DFT results

1. cubic PtMgLi2 (space group F-43m, #216): PBE calculated bandgap 0.00 eV
2. NaSrP (space group P-62m): the Wannier-Mott model (on r²SCAN's masses and permittivity) (remark: by the Wannier-Mott model) calculated E_b of the optical-gap exciton 0.05 eV
3. anti-K2NiF4-type K4OBr2: r²SCAN, quasi-harmonic to first order r2SCAN-calculated average linear thermal expansivity at room temperature 38.0 ×10⁻⁶ K⁻¹, thermodynamic Gruneisen parameter γ_th at room temperature from the r2SCAN meta-GGA 1.58, α_V B_T (300 K, r²SCAN) 1.99 MPa/K
4. monoclinic AuBrCl2 (space group C2/m, #12): rev-vdW-DF2 average volume per atom 28.4 Å³/atom
5. orthorhombic HgAu2As2 (space group Cmcm, #63): r²SCAN+rVV10 ΔH_f 0.00 eV/atom
6. tetragonal Rb2TeBr4 (space group P4/mmm, #123): r²SCAN, of the electrons alone, at long wavelengths birefringence 0.300, index of refraction 1.798
7. cubic PtRhZrLi (space group F-43m, #216): r2SCAN magnetic moment 0.00 μ_B/atom
8. rhombohedral Zr4P3Te2 (space group R-3m, #166): r²SCAN+rVV10 ħω_p,max − ħω_p,min 0.83 eV
9. Li2Pt3Cd7 (space group P-3m1): r2SCAN crystal density 10.90 g cm⁻³, formation energy ΔE_cp relative to the most competing phases 30 meV per atom, crystal binding energy relative to isolated atoms 2.70 eV/atom, DOS at E_F 0.28 per eV per atom
10. SrCaIBr3 (space group P21): r²SCAN+rVV10 magnetic moment 0.00 μ_B/atom
11. orthorhombic CuLuSrTe3 (space group Cmcm, #63): r2SCAN ε_elec from r2SCAN 8.12
12. tetragonal CaSiN (space group P4/nmm, #129): r2SCAN ΔH_f -0.94 eV/atom
13. trigonal AlNi2Ge2 (space group P-3m1, #164): r2SCAN ΔH_f -0.23 eV/atom
14. tetragonal CoNi3O4 (space group I4/mmm, #139): r²SCAN+U magnetic moment 0.00 μ_B/atom
15. RbNa2TbCl6 (space group R3): PBEsol minimum principal strain per unit electric field along the polar axis -3.4 pC/N, k²_max (thickness-shear mode) 2.8 %, max. clamped-film piezoelectric constant e31,f 0.11 C/m², max. harvester FoM e31,f²/ε 0.2 GPa
16. orthorhombic CdBaSbH (space group Pmn21, #31): r²SCAN with independent particles and r²SCAN's gap, at long wavelengths IPA birefringence Δn(0) in the static limit 0.518, long-wavelength refractive index (IPA) 3.21